Calculated properties

r2SCAN meta-GGA predicts that Ti2CrGe6 (C222) has a Drude plasma frequency of 2.88 eV, an rms band velocity at the Fermi level of 4.05 ×10⁵ m/s, a figure of merit ρ0λ of 26.1 ×10⁻¹⁶ Ω m², a lowest plasma frequency ωp of 1.50 eV, a maximum Drude plasma frequency of 3.52 eV and a figure of merit ρλ along the optimal transport axis of 17.2 ×10⁻¹⁶ Ω m². r2SCAN+rVV10 gives Cs3Bi7Se12 (cesium bismuth selenide) (Cm, #8) an electron m* at 25° relative to [101] of 0.17 m₀, an electron effective mass me* along the b direction of 0.21 m₀ and an electron m* at 15° relative to [10−1] of 3.9 m₀. r2SCAN + SOC gives Fe3Ni2 intermetallic (P4/mmm, #123) a magnetization due to electron spin of 2.00 T. In experiments on Fe0.6Ni0.4 (alloy, L1_0, P4/mmm), the saturation magnetisation is 1.847 T (film). r2SCAN+rVV10 predicts that AgC4NH3I (P-1, #2) has an average electron effective mass of 4.50 m₀. r2SCAN meta-GGA predicts that Sc4AsTe3 (Cmmm, #65) has an ε2 at 3 eV excluding the intraband (Drude) term of 5.6 and an ε2 at 5 eV excluding the intraband (Drude) term of 9.0. r2SCAN meta-GGA predicts that KCa2TcN4 (potassium calcium technetium nitride) (Pmn2_1, #31) has an E_f of -0.8 eV atom⁻¹. r2SCAN meta-GGA predicts that Cs2PdF4 (P4/mmm) has an E_f of -2.4 eV atom⁻¹. r2SCAN+rVV10 gives C17H13BrClNO (P-1, #2) a mean atomic volume of 10 Å³/atom. r2SCAN meta-GGA predicts that Ca2CuAu4Ge3 (calcium copper gold germanide) (P-4m2, #115) has an E_f of -0.4 eV atom⁻¹. r2SCAN meta-GGA predicts that ordered Hf0.5Ti0.5O2 (I-4m2, #119) has a valence-band hole effective mass within the ab plane of 2.9 m₀ and a c-axis hole effective mass of 3.9 m₀. r2SCAN meta-GGA gives La2RhGe3 (lanthanum rhodium germanide) (P6/mmm, #191) an ε2 at 3 eV excluding the intraband (Drude) term of 13 and an ε2 at 5 eV excluding the intraband (Drude) term of 9.9. HSE06 hybrid DFT gives Mg3MnO4 (magnesium manganese oxide) (Pmmm, #47) a calculated minimum vertical gap between the valence and conduction bands of 4.24 eV. r2SCAN meta-GGA predicts that LaOBr (P4/nmm) has a La-site Vzz of 10.6 ×10²¹ V/m², a ηQ(La) of 0.00, an absolute value of the nuclear quadrupole coupling constant of lanthanum of 52.7 MHz, a max. NQR freq. (La) of 11.3 MHz, an O-site Vzz of 0.173 ×10²¹ V/m² and a ηQ(O) of 0.00. r2SCAN meta-GGA predicts that Mg4Co2In5 intermetallic (P2/m, #10) has a calculated E_gap of 0.0 eV. r2SCAN meta-GGA predicts that BaZn(CO3)F2 (P6_3/m, #176) has a mean Bader basin volume V_Bader of Ba of 22.8 Å³, a mean Bader basin volume V_Bader of Zn of 9.1 Å³, a mean Bader basin volume V_Bader of C of 2.8 Å³, a mean Bader basin volume V_Bader of O of 12.6 Å³ and a mean Bader basin volume V_Bader of F of 13.8 Å³. r2SCAN meta-GGA gives LiTcF5 (lithium technetium fluoride) (C2/c, #15) an electron effective mass along the c axis of 0.58 m₀ and an electron effective mass me* along the b direction of 50 m₀.